The (10-10) surface of wurtzite CdSe (space group P63mc) (11.4 Å film) was studied in DFT-LDA, where its theoretical bandgap equals 1.0 eV. As measured, bulk CdSe (hexagonal, P63mc) has a band gap of 1.7 eV.
Within GGA-PBEsol, a neutral Sr self-interstitial in BaSr4 (space group No. 166) (supercell size: 35 atoms) is found to have a largest displacement of a host atom of 1.369 Å.
Within SCAN, the (110) surface of zinc-blende CdS (space group F-43m) (18.8 Å film) (remark: doubtful: it includes the strain energy of another functional's geometry) is found to have a specific surface energy of 0.5 J/m².
a (111)-oriented L12 Ir3Zr surface (t_film = 9.2 Å) was studied in BLYP (remark: doubtful: it includes the strain energy of another functional's geometry), where its specific surface energy equals 2.0 J/m².
Within SCAN, a freestanding sheet of Ga2SSe (space group No. 156) (N = 2 layers) is found to have a theoretical direct band gap of 2.059 eV.
Within GGA-PBE, a freestanding sheet of Mo2S6W (space group No. 8) (layer count 1) is found to have a reciprocal of the direction-averaged inverse hole effective mass of 0.569 m_e.
Within HSE06@PBE, a neutral vacant Ge site in alpha-quartz germania (supercell size: 27 atoms) is found to have a theoretical HOMO-LUMO gap of 2.251 eV, a total magnetic moment per cell of 4 μ_B and a largest single-site spin moment (m_max) of 0.625 μ_B.
Within RPBE, Al6As12B4GaIn (space group No. 1) is found to have a reciprocal of the direction-averaged inverse hole effective mass of 0.175 m_e.